TiBi₂RuO₆ (titanium bismuth ruthenium oxide) [R3] by DFT (r2SCAN) → volume 12.2 Å³/atom
B4 Cu4 S1 Se6 Te1 [P1] by DFT (PBEsol) → formation energy -0.12 eV/atom
Fe₂CoPd₃Ni₂ intermetallic [R3m] by DFT (r2SCAN) → volume 12.8 Å³/atom
Co₅Si₆ (cobalt silicide) [Immm] by PET-OMat-S (machine-learned potential) → lowest optical phonon at the zone centre (negative if imaginary) 130.6 cm⁻¹
PbTe [P63/mmc], started as NiAs type by DFT (r2SCAN) → shear modulus (Hill average) 21.60 GPa, Young's modulus (Hill average) 55.17 GPa, elastic constant C11 56.91 GPa, elastic constant C12 27.96 GPa, elastic constant C13 32.94 GPa, elastic constant C33 75.83 GPa [expt.: PbTe (Fm-3m): shear modulus = 22.6 GPa, Young's modulus = 54.1 GPa (300 K, from measured sound speeds, ultrasonic pulse-echo)]
AgNi intermetallic [P4/mmm] by SevenNet-l3i5 (machine-learned potential) → elastic constant C44 81.89 GPa, Poisson's ratio (Hill average) 0.326, longitudinal speed of sound in a polycrystal 4.613 km/s, transverse speed of sound in a polycrystal 2.342 km/s, elastic Debye temperature 320.5 K
MnNbO₃ (manganese niobium oxide) [R3̄c], ferromagnetic by hybrid DFT (HSE06) → magnetic moment 0.80 μB/atom
Hf₂ZrN (hafnium zirconium nitride) [Cmmm] by hybrid DFT (HSE06) → lowest optical phonon at the zone centre (negative if imaginary) 114.7 cm⁻¹
YNi₄GaAl₂ intermetallic [R3̄m] by MACE-MPA-0 (machine-learned potential) (remark: without LO-TO splitting) → highest zone-center phonon 303 cm-1
C₁₈H₁₆S₂ [P2₁/c] by HSEsol → electron effective mass 2.59 m_e
Sr4Ca2SnGeS8 [C2/m] by DFT (PBEsol) → hole mass (harmonic mean over directions) 0.697 m_e
Se4 Ta1 Te2 W2 [P3m1], with the lattice vectors of W₂VSe₄Te₂ by rVV10 → density of states within about 0.2 eV of the Fermi level 0.564 states/eV per atom
Cd4 N2 Se1 [Cmcm], with the lattice vectors of Ca₄N₂Se by DFT-LDA → density of states within about 0.4 eV of the Fermi level 0.169 states/eV per atom
Al2 Ge1 Mg1 O6 [R3̄] by DFT (r2SCAN) → onset of strong absorption (10 per μm) 6.226 eV, reflectance at 589 nm 7.305 %, refractive index at 589 nm 1.741, extinction coefficient at 589 nm 0.000, refractive index at 193 nm 2.041, extinction coefficient at 193 nm 0.199
As1 Fe1 O6 Pb2 [Fm3̄m] by MS1 (remark: not the ground state) → calculated band gap 0.72 eV
Ti₂MoNi intermetallic [P4/mmm] by EAM (force field) → elastic constant C44 87.55 GPa, Poisson's ratio (Hill average) 0.312, longitudinal speed of sound in a polycrystal 5.720 km/s, transverse speed of sound in a polycrystal 2.990 km/s, elastic Debye temperature 399.5 K
Ca₂V₃O₈ (calcium vanadium oxide) [C2/m], (001)-plane biaxial strain: -0.75% by SevenNet-l3i5 (machine-learned potential) → energy relative to the unstrained cell 0.673 meV/atom, mean in-plane stress, positive in tension -1.146 GPa
SrRhIrGe₂ (strontium rhodium iridium germanide) [I4̄m2], +1.5% biaxial strain in (110), no Poisson relaxation by PBEsol+DMFT → largest lasting moment of a d shell in the paramagnet 0.000 μB, largest instantaneous moment of a d shell 1.156 μB, mass enhancement of the quasiparticles 1.026
ScMnSn intermetallic [Pnma] by PET-OMat-S (machine-learned potential) → bulk modulus 64 GPa
Y₃Co₇Pt₂ intermetallic [R3̄m] by DFT (r2SCAN) → magnetic moment 0.82 μB/atom
Li3TaNb2Co3Al3 [P1] by DFT-LDA (remark: doubtful: it includes the strain energy of another functional's geometry) → energy relative to the Imm2 order with 100% unlike pairs 171.8 meV/atom
C₇H₈N₄Te [P2₁] by HSE06+D3(BJ) (remark: doubtful: it includes the strain energy of another functional's geometry) → formation energy 0.02 eV/atom
AuCuO (gold copper oxide) [P2₁/m], (100)-plane biaxial strain: -1% by DFT (r2SCAN) → energy relative to the unstrained cell 0.294 meV/atom, mean in-plane stress, positive in tension -0.330 GPa
AuGa intermetallic [Pnma] by PET-MAD-S 1.6 (machine-learned potential) → shear modulus (Hill average) 24.85 GPa, Young's modulus (Hill average) 68.47 GPa, Poisson's ratio (Hill average) 0.378, longitudinal speed of sound in a polycrystal 3.188 km/s, transverse speed of sound in a polycrystal 1.413 km/s, elastic Debye temperature 181.9 K